Computed values

Co2Pt (space group I4/mmm), (110) surface, 7.4 Å film by BEEF-vdW (remark: doubtful: it includes the strain energy of another functional's geometry) → surface energy 2.2 J/m2
IrRhZnGa (space group No. 216) by r2SCAN+SOC → DOS within ~0.4 eV of E$_F$ 0.268 states/eV per atom
Ag$_2$ZnSiSe$_2$Te$_2$ (space group No. 42) by HSE06 hybrid DFT → ΔH$_f$ -0.4 eV per atom
Ti3Zn2Ga (space group P4/mmm) by DFT (PBEsol) → DOS within ~0.2 eV of E$_F$ 0.956 states/eV per atom, VRH shear modulus G 55.65 GPa, E$_{VRH}$ 145.3 GPa, C$_{11}$ 154.0 GPa, C$_{12}$ 110.4 GPa, C$_{13}$ 105.3 GPa
La5Ga4Al (space group P4/mmm), neutral Al vacancy, 40-atom cell by r2SCAN meta-GGA → DOS within ~0.4 eV of E$_F$ 0.661 states/eV per atom
Co2TlSe2 (space group I4/mmm), (101) surface, 10.9 Å film by DFT-LDA → DOS within ~0.2 eV of E$_F$ 0.877 states/eV per atom, largest local spin magnetic moment μ$_{spin}$ 0.002 Bohr magnetons
CsLiMnTe$_2$ (space group No. 119), Ga replacing Mn (GaMn), on 1 of 5 sublattice sites by DFT (PBEsol) (remark: not the ground state) → net spin magnetic moment per cell 19 Bohr magnetons, largest local spin magnetic moment μ$_{spin}$ 4.225 Bohr magnetons
Sc5In2Al (space group I4/mmm), (100) surface, 11.1 Å film by DFT-LDA → computed band gap 0.0 eV